First-principles data

[HSE06 hybrid DFT] beta-Si3N4, C_N–Al_Si pair, charge +1, spin 1/2, on the N site with 3 Si at a mean 1.73 Å, about C1 symmetry, nucleus: Al with 3 N at 1.78 to 1.79 Å and 1 C at 2.26 Å, part of the defect, 2.26 Å from the atom with the most spin (remark: the isotropic part lacks core polarization): ²⁷Al isotropic hyperfine coupling constant = 8.78 MHz, ²⁷Al anisotropic hyperfine constant b (A∥ = a + 2b) = 9.96 MHz
[r²SCAN on HSE06 geometries] wurtzite AlN (P63mc), vacancy of Al next to interstitial H, charge -1, spin 1/2, about Cs symmetry, nucleus: Al with 4 N at 1.89 to 1.91 Å, 2.8 Å from the atom with the most spin (remark: the isotropic part lacks core polarization): ²⁷Al isotropic hyperfine coupling constant = 3.79 MHz, ²⁷Al anisotropic hyperfine constant b (A∥ = a + 2b) = 0.32 MHz
[PBEsol on HSE06 geometries] diamond cubic Si, Cr_i–Al_Si pair, charge 0, spin 5/2, about C3v symmetry, nucleus: Al with 4 Si at 2.36 to 2.49 Å and 1 Cr at 2.51 Å, part of the defect, 2.51 Å from the atom with the most spin (remark: the isotropic part lacks core polarization): ²⁷Al isotropic hyperfine coupling constant = -3.11 MHz, ²⁷Al anisotropic hyperfine constant b (A∥ = a + 2b) = -0.46 MHz
[PBEsol on HSE06 geometries] anatase TiO2 (I41/amd), V_O–Al_Ti pair, charge +2, spin 1/2, about C1 symmetry, nucleus: Al with 5 O at 1.77 to 1.86 Å, part of the defect, 5.69 Å from the atom with the most spin (remark: the defect's images may have set the spin's place; the isotropic part lacks core polarization): ²⁷Al isotropic hyperfine coupling constant = -0.26 MHz, ²⁷Al anisotropic hyperfine constant b (A∥ = a + 2b) = 0.08 MHz
[r²SCAN on HSE06 geometries] corundum (Al2O3), C_O, charge -1, spin 1/2, about C2 symmetry, nucleus: Al with 5 O at 1.87 to 2.10 Å and 1 C at 1.96 Å, 1.96 Å from the atom with the most spin, mean of 2 alike (remark: the isotropic part lacks core polarization): ²⁷Al isotropic hyperfine coupling constant = 52.7 MHz, ²⁷Al anisotropic hyperfine constant b (A∥ = a + 2b) = 6.20 MHz
[DD-PBE0 on HSE06 geometries] Si2N2O (Cmc21), H_i–Al_Si pair, charge -1, spin 1/2, about C1 symmetry, nucleus: Al with 1 O at 1.71 Å and 3 N at 1.83 to 1.84 Å, part of the defect, 3.29 Å from the atom with the most spin (remark: this charge is never the stable one; the isotropic part lacks core polarization): ²⁷Al isotropic hyperfine coupling constant = -1.30 MHz, ²⁷Al anisotropic hyperfine constant b (A∥ = a + 2b) = 0.47 MHz
[PBEsol on HSE06 geometries] alpha-quartz SiO2 (P3221), Al on Si's site next to interstitial H, charge +1, spin 1/2, about C1 symmetry, nucleus: Al with 4 O at 1.66 to 1.83 Å, part of the defect, 1.76 Å from the atom with the most spin (remark: HSE06, which gave the structure, may spread the hole too far; the isotropic part lacks core polarization): ²⁷Al isotropic hyperfine coupling constant = -19.2 MHz, ²⁷Al anisotropic hyperfine constant b (A∥ = a + 2b) = 0.54 MHz
[DD-PBE0 on HSE06 geometries] baddeleyite-type HfO2, Al_Hf, charge 0, spin 1/2, about C1 symmetry, nucleus: Al with 6 O at 1.85 to 2.10 Å, part of the defect, 2.1 Å from the atom with the most spin (remark: a lower, rearranged state exists; the isotropic part lacks core polarization): ²⁷Al isotropic hyperfine coupling constant = -15.0 MHz, ²⁷Al anisotropic hyperfine constant b (A∥ = a + 2b) = 0.83 MHz